DFT results

Compound	Space group	Method	Result
Hf2MoPd	Fm-3m	MS2	formation energy -0.44 eV/atom
AlPt	P4/mmm	r²SCAN	volume 14.4 Å³/atom
MgCd2O3	P-3m1	PBEsol	volume 11.8 Å³/atom
Zr2WMo3	R-3m	PET-OMat-S (machine-learned potential)	lowest optical phonon at the zone centre (negative if imaginary) 145.8 cm⁻¹